Simulation summary

rev-vdW-DF2 predicts that Cu2ZnSnSe3S (P1) has an energy of mixing from Cu2ZnSnS4 and Cu2ZnSnSe4 in the I-4 structure of 2.553 meV/atom.